Computed values

compound	method	O2 dissociation barrier [eV]	energy of dissociative adsorption of O2 [eV]	work function prior to adsorption of O2 [eV]
O2/Pt(111) (strain ε = +3%, θO = 3/4 ML)	r2SCAN (VASP, free layers: 2, k points: 12, layers: 4)	1.48	0.61	6.37